DFT (r2SCAN) gives a (1 0 1) slab of orthorhombic Al2 Ba1 O4 in P212121 (Ba4O4 termination above O, from the bulk band edges) an ionization potential of 5.06 eV. hybrid DFT (HSE06) gives a (1 0 1) slab of sillimanite-type LiZn(SO4)F (a half-occupied layer of Li termination above F, from the bulk band edges) an ionization potential of 7.71 eV. r2SCAN+rVV10 predicts that a (0 0 1) slab of triclinic C28H28Cu2I2N6S2 in P-1 (H (out of HS) termination above C, H, a half-occupied layer of H, C (out of CH2) and NI, from the bulk band edges) has an ionization potential of 4.91 eV. DFT (r2SCAN) predicts that the (001) surface of MgZnSi2As4 in I-4 (ending in half a plane of MgSi over 2 As, from the bulk band edges) has an ionization potential of 4.52 eV. r2SCAN+rVV10 gives a (1 1 0) slab of orthorhombic As2 Pt1 Rb2 in Cmcm (Rb termination above As and Rb, from the bulk band edges) (remark: The ionisation energy lies outside the usual range, so it may be wrong) an ionization potential of 1.57 eV. DFT (r2SCAN) predicts that a (1 1 -1) slab of monoclinic Ag1 F11 Pd1 Zr2 in C2/m (F termination above F and Zr, from the bulk band edges) has an ionization potential of 6.71 eV. DFT (r2SCAN) predicts that a (11-20) slab of hexagonal As1 Te3 V3 in P63/m (a half-occupied layer of As termination above V, from the bulk band edges) has an ionization potential of 4.97 eV. hybrid DFT (HSE06) predicts that a (1 1 -1) slab of monoclinic F5 O1 Sn2 in C2/m (F termination above F, F, Sn and F, from the bulk band edges) has an ionization potential of 9.71 eV. r2SCAN+U gives the (100) surface of Ba3Ti4O9 in C2 (ending in O over BaO, from the bulk band edges) an ionization potential of 2.01 eV. DFT (r2SCAN) gives the (110) surface of La5Si3N9 in Cmce (ending in half a plane of La4N4 over La, from the bulk band edges) an ionization potential of 2.96 eV. r2SCAN+U predicts that a (1 0 0) slab of monoclinic B1 Co1 F5 in C2/c (F termination above F and CoBF, from the bulk band edges) has an ionization potential of 7.80 eV. hybrid DFT (HSE06) gives the (110) surface of Mn2GeS4 in Pnma (ending in half a plane of Mn over 2 S, GeS2, Mn, half a plane of Mn and Mn, from the bulk band edges) an ionization potential of 4.58 eV. DFT (r2SCAN) gives a (11-20) slab of rhombohedral F6 Mg1 Ti1 in R-3 (a half-occupied layer of F termination above a half-occupied layer of F and F, from the bulk band edges) an ionization potential of 10.70 eV. DFT (r2SCAN) predicts that the (010) surface of BeSiAsP in Cc (ending in SiAs over BeP, from the bulk band edges) has an ionization potential of 5.51 eV. hybrid DFT (HSE06) gives a (1 0 0) slab of monoclinic Al1 Cs3 O3 in P21/c (Cs termination above O, from the bulk band edges) an ionization potential of 3.23 eV. hybrid DFT (HSE06) gives the (11-1) surface of Cu2O(SO4) in C2/m (ending in half a plane of Cu over O, O, S and CuO2, from the bulk band edges) an ionization potential of 7.95 eV. DFT (r2SCAN) gives a (1 1 0) slab of monoclinic F2 Li1 Rb1 in C2/c (LiF termination above RbF, from the bulk band edges) an ionization potential of 7.70 eV. hybrid DFT (HSE06) predicts that a (0 0 1) slab of orthorhombic Al2 O6 Se1 in Pnnm (a half-occupied layer of SeO2 termination above 2 O, from the bulk band edges) has an ionization potential of 9.39 eV. DFT (r2SCAN) gives a (1 1 0) slab of cubic Ca1 H6 Ir1 Na1 in F-43m (2 H termination above NaCaIrH2, from the bulk band edges) an ionization potential of 6.34 eV. DFT (r2SCAN) gives the (110) surface of half-Heusler ScPtSb in F-43m (ending in ScPtSb over ScPtSb, from the bulk band edges) an ionization potential of 4.06 eV. hybrid DFT (HSE06) gives the (001) surface of LiMo3O4(PO4)3 in P-1 (ending in O over O, from the bulk band edges) an ionization potential of 8.66 eV. hybrid DFT (HSE06) predicts that a (1 1 0) slab of half-Heusler GdPtSb (GdPtSb termination above GdPtSb, from the bulk band edges) has an ionization potential of 3.72 eV. r2SCAN+U predicts that a (1 1 0) slab of monoclinic Ni1 O6 P2 in C2/c (a half-occupied layer of Ni termination above Ni and O, from the bulk band edges) has an ionization potential of 7.77 eV. DFT (r2SCAN) gives the (100) surface of Bi2Pt2O7 in Fd-3m (ending in half a plane of Bi2Pt2 over O, from the bulk band edges) an ionization potential of 4.52 eV. DFT (r2SCAN) gives the (11-1) surface of LiAlSi2O6 in C2/c (ending in Li over O, from the bulk band edges) an ionization potential of 8.09 eV. hybrid DFT (HSE06) predicts that a (21-30) slab of trigonal Mg1 O8 Zn7 in P3m1 (MgZnO2 termination above Zn2O2, from the bulk band edges) has an ionization potential of 6.82 eV. hybrid DFT (HSE06) predicts that a (0 1 0) slab of paracelsian-type SrGa2Si2O8 (O (out of 3 O) termination above GaSiO2, 2 O (out of 3 O) and O, from the bulk band edges) has an ionization potential of 9.08 eV. DFT (r2SCAN) gives the (110) surface of AgCuIn2S4 in I-4 (ending in S over AgIn, from the bulk band edges) an ionization potential of 5.42 eV. DFT (r2SCAN) gives a (0 1 0) slab of orthorhombic Br4 Li2 Mg1 in Cmmm (MgBr2 termination above Br, from the bulk band edges) an ionization potential of 7.16 eV. hybrid DFT (HSE06) gives a (1 0 1) slab of tetragonal C1 Cu1 O5 Sr2 in I4/m (O termination above 2 Sr, O and O3C, from the bulk band edges) an ionization potential of 4.57 eV. hybrid DFT (HSE06) gives a (1 0 0) slab of orthorhombic Ca1 Ga2 O4 in Pna21 (3 O termination above CaO, from the bulk band edges) an ionization potential of 7.48 eV. DFT (r2SCAN) predicts that the (110) surface of AgSnO(PO4) in C2/c (ending in Ag over O and OP, from the bulk band edges) has an ionization potential of 6.02 eV.